Computed values

## aluminum nitride (AlN), titanium substituting for aluminum complexed with gallium substituting for aluminum, charge 0, spin 1/2, about C1 symmetry, nucleus: Al with 4 N at 1.87 to 1.89 Å, 3.19 Å from the atom with the most spin
DD-PBE0 on HSE06 geometries results
remark: the isotropic part lacks core polarization
isotropic ²⁷Al hyperfine coupling a: 8.18 MHz
axial ²⁷Al hyperfine coupling b (A∥ = a + 2b): 0.81 MHz

## sapphire (aluminium oxide), magnesium substituting for aluminum complexed with calcium substituting for aluminum, charge -1, spin 1/2, about C1 symmetry, nucleus: Al with 6 O at 1.85 to 1.98 Å, 2.8 Å from the atom with the most spin
HSE results
remark: the isotropic part lacks core polarization
isotropic ²⁷Al hyperfine coupling a: -11.5 MHz
axial ²⁷Al hyperfine coupling b (A∥ = a + 2b): 0.72 MHz